The (101) face of stannite CuZn<sub>2</sub>GaSe<sub>4</sub> [I-42m] (top layer half a plane of Cu, then Se) was studied in r²SCAN, where its displacement of surface copper atoms away from the middle of the slab equals -0.94 Å.